| formula | space group | system | theory | remark | electron affinity [eV] | expt. |
|---|---|---|---|---|---|---|
| tungsten sulfide selenide | P$\bar{3}$m1 | nanosheet, N = 5 layers | optB88-vdW | doubtful | 3.86 | - |
| SnGeO4 | Cmmm | (100) surface, 9.7 Å film | HSE06@PBE | - | 6.96 | - |
| (10$\bar{1}$0)-oriented wurtzite aluminum monophosphide surface | - | slab thickness = 10.1 Å | DFT-PBE | - | 3.86 | - |
| (11$\bar{2}$0)-oriented InGa$_3$AlP$_5$ surface | R3m | slab thickness = 3.9 Å | DFT-r2SCAN | - | 3.63 | - |
| (11$\bar{2}$0)-oriented InAlNSb surface | R3m | slab thickness = 3.9 Å | DFT-PBE | - | 3.74 | - |
| (0001)-oriented 1T-Li$_2$MnO$_2$ surface | - | slab thickness = 15.7 Å | DFT-PBE | - | 1.34 | - |
| Bi$_5$SbTe$_9$ | Cm | nanosheet, layer number N = 1 | PBE0@PBE | - | 3.87 | - |
| lead(II) selenite | P2$_1$/m | nanosheet, N = 2 layers | rVV10 | - | 2.98 | - |
| (11$\bar{2}$0)-oriented Cd$_2$SeTe surface | P3m1 | slab thickness = 11.3 Å | DFT-PBE | - | 4.23 | - |
| (001)-oriented TiGeO$_4$ surface | P2$_1$/c | slab thickness = 7.4 Å | DFT-PBEsol | - | 4.78 | - |
| (110)-oriented ScInN$_2$ surface | P4/mmm | slab thickness = 4.6 Å | DFT (LDA) | - | 4.11 | - |
| (110)-oriented 3C-carborundum surface | - | H-terminated 15.4 Å slab | DFT-PBE | - | 3.37 | - |
| (001)-oriented calcium dicarbide surface | I4/mmm | slab thickness = 9.5 Å | DFT-HSE06 | - | 3.86 | - |
| β-zirconium chloronitride | - | nanosheet, layer number N = 1 | vdW-DF-cx | - | 4.81 | - |
| (110)-oriented aluminium nitride surface | F$\bar{4}$3m | slab thickness = 18.5 Å | DFT-r2SCAN | - | 2.44 | AlN (phase not stated): electron affinity = 1.9 eV (clean surface, approximate) |
| (110)-oriented zinc-blende aluminium arsenide surface | F$\bar{4}$3m | slab thickness = 6.0 Å | DFT-HSE06 | - | 4.82 | AlAs (F-43m): electron affinity = 3.5 eV (approximate value) |